First-principles data

DFT (r2SCAN) predicts that the (01-12) Co4GaSn3 surface (R3, No. 146) has a surface formation energy of 1.04 J m-2.

DFT (r2SCAN) gives the (112) TiGeSb surface (P4/nmm, No. 129) a surface formation energy of 1.17 J m-2.